Calculated properties

Crystal; System; Functional; Mean Cu-Cu anchoring bond length, pre-kick [Å]; Mean Cu–H anchoring bond length, pre-kick [Å]; net atomic charge from Bader analysis of the Cu atom about to be kicked [e]; Mean Bader charge ⟨q_Cu⟩ of its bonding partners before the recoil [e]; Mean Bader charge ⟨q_H⟩ of its bonding partners before the recoil [e]
H-modified Cu(111) (18.2 H nm⁻² added to the bare surface); recoil ejection of Cu from the surface, out-of-plane outward kick to Cu, surface bonds 9 Cu-Cu and 3 Cu-H, 0.85 Å below the highest atom, 0.66 nm² cell, T 0 K; r2SCAN meta-GGA; 2.54; 1.69; 0.25; 0.16; -0.23